Calculated properties

transition-state theory on ωB97M-V//r²SCAN+rVV10 gives trichloro(cyclopentadienyl)hafnium adsorbed on a full inhibitor layer of acetic acid (bound by AcOH + OH* → C2H3O2* + H2O; 3.4 per nm²), less one molecule per cell, on amorphous SiO2 film surface with an areal OH density of 4.1/nm² (surface cell area 1.45 nm²) (remark: not checked against measurements; one patch of a glass that a learned potential made; the slab has a lower form; with estimated vibrations) an Arrhenius E_a for molecular desorption at 250 °C of 0.98 eV, a log10 of the first-order rate constant for molecular desorption in s⁻¹ at 150 °C of 6.1, a log10 of the first-order rate constant for molecular desorption in s⁻¹ at 250 °C of 8.3 and a log10 of the first-order rate constant for molecular desorption in s⁻¹ at 350 °C of 9.8.